Simulation summary

The (100) surface of Cd3Zn2S5 in C2 (13.4 Å film) was studied in LDA, where its electron affinity equals 5.00 eV. A neutral sulfur vacancy (site 1 of 4) in KV5S8 in C2/m (28-atom simulation cell, with respect to the elemental phases) was studied in optB88-vdW (remark: doubtful: it includes the strain energy of another functional's geometry), where its energy of formation equals 3.40 eV. Within LDA, the (110) surface of FeCo4Al5 in P4/mmm (8.0 Å film) is found to have a calculated band gap of 0.00 eV. the (110) Au5CuBi4 surface in I4 (12.1 Å thick film) was studied in LDA, where its density of states N(E) averaged over approximately E_F ± 0.2 eV equals 0.492 states/eV per atom.